formula & symmetry & functional & remark & energy of mixing from PtSeO4 and PtSO4 in the Cmcm structure [meV/atom] \\
\hline
Pt2SeSO8 & Amm2 & mBEEF & doubtful: it includes the strain energy of another functional's geometry & 0.722 \\